compound	space group	system	theory	remark	result
Hf-Pd-Au compound Hf₂PdAu₃	P4mm	-	HISS	-	theoretical band gap 0.00 eV
L12 TiPd3	Pm-3m	Zn substituting for Pd, 1 in 24	r²SCAN	-	substitution energy 1.04 eV
CsRbCd2Sb2	P-3m1	Bi substituting for Sb, 1 in 8	HSE	-	theoretical widest gap near the Fermi level 0.529 eV; theoretical gap between filled and empty levels 0.529 eV
ordered GeS₀.₂₅Se₀.₇₅	P2₁/m	2D form, 2 layers	r2SCAN+rVV10	-	electron affinity 3.48 eV
Hf₄PdPtNi₂Si₄	Pm	-	r²SCAN	-	hole mass (harmonic mean over directions) 0.624 m_e; shear modulus (Hill average) 79.75 GPa; Young's modulus (Hill average) 205.8 GPa; energy of mixing from Hf2PtNiSi2 and Hf2PdNiSi2 in the R3m structure 0.315 meV/atom; Poisson's ratio (Hill average) 0.291; longitudinal speed of sound in a polycrystal 5.195 km/s
Ca-Mg compound Ca₄Mg	P4̄2₁c	-	MEAM (force field)	-	volume 39.9 Å³ per atom
Tc₂P₃ (technetium phosphide)	-	slab model of the (100) surface, about 10 Å thick, with Sb for the outermost P	GGA-PBEsol	-	mean distance to the nearest neighbour 2.392 Å; height between the outermost atoms 9.886 Å; distance from a replaced site to the nearest atom of the rest of the film 2.729 Å
Ti2Ni2AlBi	I-42d	Ta substituting for Ti, 1 in 8	r²SCAN	-	lattice constant a 5.879 Å; lattice constant c 11.76 Å; mean distance from the doped site to its 10 nearest neighbours 2.785 Å; change in volume per atom 0.352 %
Sr3BeN2O	P4/mmm	(110) surface, 10.6 Å film	HISS	-	theoretical band gap 2.15 eV
Ga₂SnTe (gallium tin telluride)	I4̄2d	(110)-oriented surface, 8.7 Å film	DFT-LDA	-	ionization energy 4.60 eV
CaAg2Ga2	P4/nmm	(100) surface, 6.4 Å film	GAM	doubtful: it includes the strain energy of another functional's geometry	surface energy 0.60 J/m²
In3Ga2N5	I-4m2	Sc substituting for In (site 2 of 2), 1 in 15	r²SCAN	-	lattice constant a 3.373 Å; lattice constant c 24.16 Å; mean distance from the doped site to its 4 nearest neighbours 2.086 Å; change in volume per atom -0.326 %
Hf₂ZrTaSi₂ (hafnium zirconium tantalum silicide)	Fmm2	W(Hf) center, 1 in 12	r²SCAN	-	substitution energy 1.24 eV
AuAsTe	Pnma	-	SevenNet-l3i5 (machine-learned potential)	-	lowest optical phonon at the zone centre (negative if imaginary) 16.13 cm⁻¹
Al₆C₃N₂	R3̄m	Re(Al) center (next to 1 N), 1 in 24	r²SCAN	-	lattice constant a 3.267 Å; lattice constant c 40.08 Å; mean distance from the doped site to its nearest neighbour 1.871 Å; change in volume per atom 0.232 %
Ti2Sn	-	(10-10) film, about 8 Å thick, with Ga for the outermost Sn	PBEsol+SOC	-	work function 3.95 eV
La₄PoTe₃	Pm3̄m	neutral V(La) center (next to 2 Po and 4 Te), 32-atom cell, from the pure elements	GGA-PBEsol	doubtful	formation energy 1.62 eV
Nb₃V₃Mo₆Si₄ (niobium vanadium molybdenum silicide)	P1	-	r²SCAN	-	mean distance from Nb to its 14 nearest neighbours 2.847 Å
Sc-Pt-Zn compound ScPt₆Zn	P4/mmm	Ga(Zn) center, 1 in 4	r²SCAN	-	lattice constant a 3.948 Å; lattice constant c 7.837 Å; mean distance from the doped site to its 12 nearest neighbours 2.768 Å; change in volume per atom 0.164 %
La₂BiTe (lanthanum bismuth telluride)	I4₁/amd	(001)-oriented surface, 9.7 Å film	GGA-PBEsol	doubtful	density of states within about 0.2 eV of the Fermi level 0.436 states/eV per atom
Mg₃GaAlN₄ (magnesium gallium aluminum nitride)	Cc	-	r2SCAN+rVV10	-	theoretical widest gap near the Fermi level 2.658 eV; theoretical gap between filled and empty levels 2.658 eV
Yb-Pb compound YbPb	P4/mmm	(101)-oriented surface, 13.8 Å film	PET-OMat-S (machine-learned potential)	-	surface energy 0.57 J/m²
MgHgCu8P4	C2/m	-	GGA-PBEsol	doubtful: the cells may differ in a second way, such as a distortion that only some of them made, so their differences needn't come from the stated change	density of states within about 0.4 eV of the Fermi level 0.249 states/eV per atom
MnN (manganese nitride)	Fm3̄m	Br(N) center, 1 in 16	mBEEF	not the ground state	density of states within about 0.4 eV of the Fermi level 0.479 states/eV per atom; spin polarisation near the Fermi level 15.87 %; net spin moment of the cell 54.21 μB; largest spin moment on one atom 3.514 μB